At the r²SCAN level, the RuRh3(10-10) surface [P63/mmc, #194] (9.3 Å thick film) shows a calculated electronic band gap of 0.00 eV.
According to HSE06, the Au6AgSn8(11-20) surface [R-3, #148] (8.1 Å thick film) (remark: doubtful) has an electronic DOS in a window of about ±0.2 eV centered on the Fermi energy of 0.328 states/eV per atom.